{"formula": "melilite-type Sr2MnGe2O7 (110)", "case": "GeO-terminated, with 2 O beneath, from the bulk band edges", "xc": "HSE06 hybrid DFT", "VBM depth below vacuum [eV]": 5.53}
{"formula": "corundum-type Mg4Ta2O9 (10-11)", "sg": "P-3c1", "case": "terminated by O (out of 3 O), with Mg (out of Mg2Ta), O (out of 3 O), 2 O (out of 3 O), MgTa (out of Mg2Ta), 2 O (out of 3 O) and Mg2Ta beneath, from the bulk band edges", "xc": "HSE06 hybrid DFT", "VBM depth below vacuum [eV]": 7.93}
{"formula": "Ba5In2Al2IrO13Cl (0001)", "sg": "P63/mmc", "case": "terminated by half a plane of BaOCl, with Al beneath, from the bulk band edges", "xc": "r2SCAN meta-GGA", "VBM depth below vacuum [eV]": 4.78}
{"formula": "Cs2PdI2Br4 (112)", "sg": "I4/mmm", "case": "Br-terminated, with I beneath, from the bulk band edges", "xc": "r2SCAN+rVV10", "VBM depth below vacuum [eV]": 5.84}
{"formula": "CuNb13O33 (001)", "sg": "C2/m", "case": "terminated by half a plane of NbO, with O beneath, from the bulk band edges", "xc": "r2SCAN meta-GGA", "VBM depth below vacuum [eV]": 6.75}
{"formula": "LaSb5O12 (10-14)", "sg": "R-3m", "case": "terminated by half a plane of Sb, with SbO beneath, from the bulk band edges", "xc": "r2SCAN meta-GGA", "VBM depth below vacuum [eV]": 6.89}
{"formula": "SrCa5O6 (10-1)", "sg": "C2/m", "case": "SrCa5O6-terminated, with SrCa5O6 beneath, from the bulk band edges", "xc": "HSE06 hybrid DFT", "VBM depth below vacuum [eV]": 4.87}
{"formula": "Ca2Mn3O8 (110)", "sg": "C2/m", "case": "O-terminated, with O and Ca beneath, from the bulk band edges", "xc": "HSE06 hybrid DFT", "VBM depth below vacuum [eV]": 6.74}